DFT results

Calculations on the aqueous cleavage of the Si-O bond of Si(C3H7)(OH)2-OSiH3 (a cluster model of a low-k film or a silane's monolayer) by water (helped by H3PO4) (3 further explicit waters, etchant at 1 mol/L, an alternative to the lowest path found, direct path with no adduct) with ωB97M-V/C-PCM//B3LYP-D4 (remark: this method missed its lab check) yield a ΔG‡(25 °C, largest rise from reactants or any earlier minimum) of 107.8 kJ mol⁻¹.

With LC-ωPBE-D3(BJ)/SMD//B3LYP-D4, we obtain for the aqueous cleavage of the Ge-Si bond of GeH2-Si on an edge of a ten-atom cage cut from silicon and capped with H, as on a (100) face, with Si elsewhere (a cluster model of SiGe) by HF (3 more waters included explicitly, 1 mol dm⁻³ etchant, proceeds directly with no adduct) (remark: this method missed its lab check; ωB97M-V's barriers for Ge and SiGe are far above those from measured etch rates) a ΔG‡(25 °C, largest rise from reactants or any earlier minimum) of 185.0 kJ mol⁻¹ and a log10 of the pseudo-first-order Eyring rate constant per bond in s⁻¹ at 25 °C and 1 mol/L etchant of -19.6.

Calculations on the aqueous oxidation of the Si-B bond of Si(OH)3-BH3⁻ (a cluster model of boron-doped silicon) by H2O2 (one-step oxidation pathway at c<sub>etchant</sub> = 1 M, model with 3 additional explicit H₂O) with ωB97M-V/SMD//B3LYP-D4 (remark: this method missed its lab check; B3LYP-D4 and ωB97M-V disagree, so the saddle may be misplaced; probably too high, as this functional overestimates saddles with a long O-O bond) yield a ΔG‡(25 °C, largest rise from reactants or any earlier minimum) of 143.2 kJ mol⁻¹, a log10 of the pseudo-first-order Eyring rate constant per bond in s⁻¹ at 25 °C and 1 mol/L etchant of -12.3 and a log_10 of the second-order transition-state theory rate constant per bond in M⁻¹ s⁻¹ (25 °C, dilute limit) of -12.3.

With LC-ωPBE-D3(BJ)/SMD//B3LYP-D4, we obtain for the aqueous cleavage of the Ga-P bond of Ga(OH)2(H2O)-PH2 (a cluster model of GaP) by OH⁻ (2 further explicit waters, etchant at 1 mol/L, an alternative to the lowest path found, hydrolysis) (remark: this method missed its lab check; the metal has fewer neighbors than in many solids, so may react far more easily than its film; the metal may hold too few waters; ωB97M-V's barriers on metals are below measured ones) a ΔG‡(25 °C, largest rise from reactants or any earlier minimum) of 94.0 kJ mol⁻¹.

With PBE0-D3(BJ)/SMD//B3LYP-D4, we obtain for the breaking of the Si-O bond in a cluster model of SiO<sub>2</sub>, Si(OH)<sub>3</sub>-OSiH<sub>3</sub>, on reaction with F⁻ in the aqueous phase (4 added explicit waters, c(etchant) = 1 mol/L, along the associative path) (remark: this method missed its lab check) a ΔG‡(25 °C, largest rise from reactants or any earlier minimum) of 56.5 kJ mol⁻¹ and a log10 of the pseudo-first-order Eyring rate constant per bond in s⁻¹ at 25 °C and 1 mol/L etchant of 2.9.

Calculations on Si–O bond cleavage in the silicon oxynitride cluster model Si(NHSiH<sub>3</sub>)<sub>2</sub>(OH)-OSiH<sub>3</sub> by HF<sub>2</sub>⁻ in aqueous solution (3 added explicit waters, c(etchant) = 1 mol/L, along the associative path) with ωB97M-V/C-PCM//B3LYP-D4 (remark: this method missed its lab check) yield a ΔG‡(25 °C, largest rise from reactants or any earlier minimum) of 51.9 kJ mol⁻¹ and a log10 of the pseudo-first-order Eyring rate constant per bond in s⁻¹ at 25 °C and 1 mol/L etchant of 3.7.

With ωB97M-V/C-PCM//B3LYP-D4, we obtain for Si–O bond cleavage in Si(OH)<sub>3</sub>-OAs(OH)<sub>2</sub> (a cluster model of As-doped oxide) by OH⁻ in aqueous solution (3 added explicit waters, c(etchant) = 1 mol/L, along the associative path) (remark: this method missed its lab check) a ΔG‡(25 °C, largest rise from reactants or any earlier minimum) of 42.4 kJ mol⁻¹ and a log10 of the pseudo-first-order Eyring rate constant per bond in s⁻¹ at 25 °C and 1 mol/L etchant of 5.4.

Calculations on Si–Si bond rupture in aqueous medium with H<sub>2</sub>F<sub>3</sub>⁻ as the etching species (silicon represented by the cluster Si(OH)<sub>3</sub>–SiH<sub>3</sub>) (3 added explicit waters, c(etchant) = 1 mol/L, along the associative path) with ωB97M-V/C-PCM//B3LYP-D4 (remark: this method missed its lab check) yield a ΔG‡(25 °C, largest rise from reactants or any earlier minimum) of 54.4 kJ mol⁻¹ and a log10 of the pseudo-first-order Eyring rate constant per bond in s⁻¹ at 25 °C and 1 mol/L etchant of 3.3.